TiMo (Cmmm); DFT (PBEsol); formation energy: -0.1 eV/atom
MnFeNi2 (Pmmm); DFT (PBEsol) (remark: not the ground state); mean atomic volume: 11 Å³/atom
SbTaS2Se2 (P-6m2), -0.5% uniaxial strain along [11-20]; PBE+D3(BJ); mean atomic volume: 22 Å³/atom
zinc-blende AlAs (F-43m); DFT (PBE); calculated smallest valence-to-conduction band gap at the same k-point: 1.765 eV [expt.: smallest direct gap 3.1 eV]
MgHgSeTe (Pmm2); HSE06 hybrid DFT; calculated energy gap: 1.2 eV
MoWS2Se2 (P-6m2); PBE+D3(BJ); CBM effective mass: 0.64 m_0
RuCuAl12 (Amm2), at 2.5 GPa; PET-OMat-S (machine-learned potential); mean atomic volume: 16 Å³/atom
Sr2TiSnO6 (P4/mmm); DFT (PBEsol) (remark: doubtful); hole effective mass m_h* harmonically averaged over directions: 1.076 m_0
Bi2AlN3 (P-3m1), at 3 GPa; DFT (PBE); mean atomic volume: 14 Å³/atom
Fe3GaC (Pm-3m); DFT (PBE) (remark: without LO-TO splitting); top zone-centre optical mode: 637 cm⁻¹
Pt6Ge2Si (P-62m), +2% uniaxial strain along [1-100]; DFT (PBEsol); near-Fermi-level density of states (DOS, window half-width ≈ 0.2 eV): 0.204 states/eV per atom
ZnTiWO6 (Cm), -1% uniaxial strain along [100]; DFT-LDA; strain energy E_s: 0.606 meV per atom; axial stress under uniaxial loading (tensile positive): -1.515 GPa
ordered SnS1.5Se0.5 (Cm); r²SCAN+rVV10; calculated smallest valence-to-conduction band gap at the same k-point: 1.032 eV
WAl3 (I4/mmm); DFT (PBEsol) (remark: without LO-TO splitting); top zone-centre optical mode: 373 cm⁻¹
Ga4Br7 (R-3m); DFT-LDA; calculated energy gap: 1.9 eV
MoSSe (P3m1); PET-MAD-S 1.6 (machine-learned potential) (remark: doubtful: it includes the strain energy of another functional's geometry); formation energy: -0.9 eV/atom